{"formula": "aluminium antimonide (AlSb)", "sg": "F4̄3m, cubic", "lab value": "band gap = 1.58 eV (indirect)", "xc": "TPSS", "computed band gap [eV]": 1.32}